Computed values

formula; symmetry; case; method; remark; result
otherwise H-saturated Ge(110) surface; -; "band of the bend of GeH bonded to two Ge (the higher in wavenumber of 2 such; one mode per cell) at the reacting site after the step GeH3* → GeH* + H2(g) (at two bonded surface atoms (Ge-GeH3 and Ge-H)), 1.4 nm² cell"; r²SCAN+rVV10; "not checked against measurements; this method's intensities are noisy on Si and Ge, and weak ones by twofold or more; the product may have lower forms"; integrated IR absorption intensity per cell, polarised along the surface normal 3.0 km/mol
low quartz (silica); -; B_i, charge +2, spin 1/2, about C1 symmetry, nucleus: B with 3 O at 1.48 to 1.54 Å and 1 Si at 2.33 Å, part of the defect and with the most spin; DFT-HSE06; "this charge is never the stable one; in a test radical the isotropic part was over 25% off the all-electron value"; "smallest-magnitude ¹¹B A-tensor principal component 616 MHz; ¹¹B principal hyperfine component A_2 (intermediate in magnitude) 619 MHz; principal ¹¹B hyperfine coupling constant with the largest absolute value 743 MHz; part of the ¹¹B hyperfine constant a_iso due to core-electron spin polarization -42.2 MHz"
non-crystalline InGaZnO4 formed by cooling at 270 kelvin per picosecond; -; "O atom (bonded to 2 Ga and 1 Zn; 2.64 Å from the defect) at an O vacancy holding one H (charge +1; as H on metal; the missing O was bonded to 2 In and 1 Ga; nearest metals Ga at 1.5 Å, In at 2.2 Å, In at 2.7 Å, Ga at 3.5 Å and Ga at 3.6 Å)"; DFT-r2SCAN; "not checked against measurements; a learned potential made the glass; without the cell's charged background, about 0.2 eV higher per unit of positive charge; with the core hole its sign may differ"; "initial-state O 1s binding energy relative to the average for oxygen in the defect-free film -0.21 eV; initial-state ΔBE(O 1s) vs. the same atom without the defect -0.33 eV"
TiN(100) (clean surface); -; "surface Ti atom (bonded to 5 N, and to N of the adsorbate; 0.2 Å above the adsorbate-free surface's top heavy atom) beside the adsorbed product of the step Hf(NEtMe)4 → Hf(NEtMe)3* + NEtMe*, coverage 0.86 per nm²"; r²SCAN on r²SCAN+rVV10 geometries; the product may have lower forms; "Bader effective charge of titanium in the ground state 1.96 e; Ti Bader charge (core-hole state, incl. hole charge) 1.58 e"
Si dangling bond (backed by two N and one O) with added OH near the interface of Si2N2O on Si(001); -; 3.5 Å into the amorphous Si2N2O from interface 1; HISS; "one site in one model; the site was built around H, so may be tight; a lower structure may be missing; not checked against measurements"; "binding energy (positive if bound) relative to a free OH radical, charge 0 before and after 5.67 eV; binding energy (positive if bound) relative to a free OH radical (Fermi level at the VBM of Si) 5.67 eV; binding energy (positive if bound) relative to a free OH radical (Fermi level at mid-gap of Si) 5.67 eV; binding energy (positive if bound) relative to a free OH radical (Fermi level at the CBM of Si) 5.67 eV"
amorphous In-Zn oxide (In:Zn = 1:2); -; "O atom (neighbours Zn at 1.98 Å (which has 4 O), In at 2.11 Å (6 O), In at 2.13 Å (4 O), Zn at 2.26 Å (5 O); 2.56 Å from the defect) at an O vacancy (charge +1; the missing O was bonded to 4 In; nearest metals In at 1.9 Å, In at 2.0 Å, In at 2.5 Å, Zn at 2.9 Å and In at 3.0 Å)"; DFT-r2SCAN; "not checked against measurements; a learned potential made the glass; it may ionize in a larger cell; this form is never the stable one in HSE06"; "oxygen-17 isotropic hyperfine coupling (HFC) -66.7 MHz; principal ¹⁷O hyperfine coupling constant of smallest magnitude -55.8 MHz; ¹⁷O hyperfine principal value (intermediate in magnitude) -56.0 MHz; oxygen-17 principal hyperfine parameter A of largest magnitude -88.3 MHz"
gas-phase reaction e + NbF5(AsH3) → AsH3⁺ + NbF5 + 2e; -; -; B2GP-PLYP-D3(BJ)//ωB97X-D3(BJ); not checked against measurements; thermodynamic energy threshold E_thr at 0 K 10.13 eV
zinc-blende aluminum arsenide; F-43m, no. 216; Ga_Al, neutral; DFT-r2SCAN; -; "distance between Ga and its 4 nearest As neighbours 2.46 angstrom; stretching force constant between gallium and each of its 4 nearest arsenic atoms 5.4 eV/Å²"
elementary step SiCl2(CH3)2* + * → SiCl(CH3)2* + Cl* on Ru(0001); -; -; harmonic transition-state theory on rev-vdW-DF2; this method missed its lab check on barriers; "base-10 logarithm of the forward reaction rate constant in s⁻¹ at 200 °C 6.2; base-10 logarithm of the forward reaction rate constant in s⁻¹ at 300 °C 7.3; base-10 logarithm of the forward reaction rate constant in s⁻¹ at 400 °C 8.0; log10 of the reverse rate coefficient in s⁻¹ per surface site at 300 °C, for unit coverages of the reacting species -7.3; log10 of the reactive sticking coefficient at 300 °C -3.3"
clean Mo(110) surface; -; "reaction Mo(NtBu)2(NMe2)2 → Mo(NtBu)2(NMe2)* + NMe2* (Mo(NtBu)2(NMe2)2 = bis(tert-butylimido)bis(dimethylamido)molybdenum) at a full inhibitor layer of acetylacetone (enol) (bound by Hacac → C5H7O2* + ½ H2; 3.3 per nm²), less one molecule per cell,, 1.54 nm² cell, gas at 10 Pa"; transition-state theory on r²SCAN+rVV10; "not checked against measurements; with estimated vibrations"; "Arrhenius activation energy for reaction from the adsorbed state (250 °C) 1.58 eV; log10 of the first-order pre-exponential factor for reaction of the adsorbed species in s⁻¹ at 250 °C 8.5; lg(k/s⁻¹) for the reaction starting from the adsorbed state, 250 °C -6.7; base-10 logarithm of the per-site forward rate in s⁻¹ at 250 °C, assuming no reverse reaction -14.1"
CaSnO3 crystallized in a perovskite lattice; -; stress-free, space group Pnma, pseudocubic axes a ≤ b ≤ c, single domain at 0 K and fixed strain; r²SCAN+rVV10 with PBEsol's Born charges and ε∞; -; "smallest eigenvalue of the static dielectric tensor 13.9; middle eigenvalue of the static dielectric tensor 14.2; static relative permittivity ε_r (maximum principal value) 20.5"
beta-silicon nitride; -; N_i, charge 0, spin 1/2, about Cs symmetry, nucleus: N with 1 N at 1.31 Å and 2 Si at 1.70 to 1.75 Å, part of the defect, 1.31 Å from the atom with the most spin; DD-PBE0 on HSE06 geometries; -; "isotropic part of the nitrogen-14 hyperfine tensor 12.5 MHz; ¹⁴N anisotropic hyperfine constant b (A∥ = a + 2b) 20.9 MHz; site spin magnetisation (Voronoi-cell integration) 0.382 electrons"
MoNCl3(ads) on β-Mo2N(001) (Mo/N-term.); -; -; rev-vdW-DF2; this method missed its lab check; reaction energy to form it from solid molybdenum and gaseous HCl, NH3 and H2 -5.09 eV
the reaction chain-C6* → 2 CCC* on Ni-terminated δ-Ni2Si(100) (axes b < a < c); -; chain-C6: a chain of bare carbon atoms; rev-vdW-DF2; "this method missed its lab check; the surface itself rearranges; a much lower path may exist"; forward activation barrier from the adsorbed reactant 1.95 eV
removal of one neutral fluorine atom from gaseous SnF3I⁻ to leave SnF2I⁻; -; -; ωB97M-V//ωB97X-D3(BJ); not checked against measurements; 0 K dissociation energy 3.16 eV
polar orthorhombic (Pca21) HfO2 with Ba on 3.12% of the cation sites and compensating vacancies on 1.56% of the O sites; -; (111) film at +3% biaxial strain, one quasi-random Hf31BaO63 cell; DFT (LDA); not checked against measurements; "unit-cell edge length a 5.268 angstrom; unit-cell parameter b 5.044 angstrom; c-axis lattice constant 5.070 angstrom"
aqueous Si–N hydrolysis of the Si(OH)3-NHSiH3 cluster model of SiN_x with water as the attacking species; -; 3 further explicit waters, in pure water, associative path; ωB97M-V/SMD//B3LYP-D4; "this method missed its lab check; in ωB97M-V/SMD it lies below a neighboring minimum, so is no barrier from that side"; Gibbs energy at 25 °C of the second transition state, where the silicon–nitrogen bond breaks, referenced to infinitely separated reactants 21.7 kJ mol⁻¹
hydrogen abstraction from NH3* by acac*, yielding NH2* and Hacac*, on Rh(211); -; Hacac: acetylacetone (enol), acac: acetylacetonate; r²SCAN+rVV10//rev-vdW-DF2; "the same calculation in rev-vdW-DF2 missed its lab check; a lower minimum lies just before the saddle; the slab's lower magnetic state isn't used"; E_TS − E_IS, with the reactants adsorbed separately as the initial state 0.99 eV
polar orthorhombic (Pca21) Hf0.5Zr0.5O2 with Sc on 18.8% of the cation sites and compensating vacancies on 4.69% of the O sites; -; stress-free, one quasi-random Hf13Zr13Sc6O61 cell; DFT-PBEsol; "not checked against measurements; the polar phase is strongly distorted; a more distorted form of the stress-free polar phase is lower"; mean optical dielectric constant 5.20
monoclinic hafnium oxide; P2_1/c, no. 14; substitutional vanadium impurity at the hafnium site, net spin 0 μB at charge +1 and 1 μB at charge 0; DD-r²SCAN; "the host also self-traps holes; such values missed their lab check"; full width at half maximum of the emission band at 0 K for hole capture at charge 0 0.45 eV
amorphous Ga-Zn oxide (Ga:Zn = 1:5); -; "O atom (neighbours Ga at 1.85 Å (which has 4 O), Zn at 1.90 Å (3 O), Zn at 1.98 Å (4 O); 3.45 Å from the defect) at an O vacancy holding one H (charge 0; as H on metal; the missing O was bonded to 4 Zn; nearest metals Zn at 1.9 Å, Zn at 1.9 Å, Zn at 1.9 Å, Zn at 2.7 Å and Zn at 2.9 Å)"; LAK on r²SCAN geometries; "a learned potential made the glass; it may ionize in a larger cell; this form is never the stable one in HSE06"; "s-channel spin population in the atom's projector augmented-wave sphere 0.007 electrons; n_p↑ − n_p↓ within the atomic PAW sphere 0.065 electrons"
the gas-phase dissociative electron attachment e⁻ + ZrCl3(dmp) → ZrCl3⁻ + dmp; -; dmp: 3-dimethylaminopropyl; B2GP-PLYP-D3(BJ)//ωB97X-D3(BJ); "not checked against measurements; a ground state's spin is unsure; spin-contaminated"; thermodynamic energy threshold E_thr at 0 K 2.60 eV
disilicon dinitride oxide (Si2N2O); Cmc2_1, no. 36; Al_Si, charge 0, spin 1/2, about C1 symmetry, nucleus: N with 3 Si at 1.71 to 1.73 Å, 2.77 Å from the atom with the most spin; DFT-HSE06; -; N_p↑ − N_p↓ in the atom's PAW sphere 0.028 electrons
titanium trialuminide (Al3Ti); I4/mmm, no. 139; D022 structure; DFT-r2SCAN; not checked against measurements; ballistic conductance per cross-sectional area of the bulk crystal for [1-10] transport at 300 K 0.494 ×10¹⁵ S/m²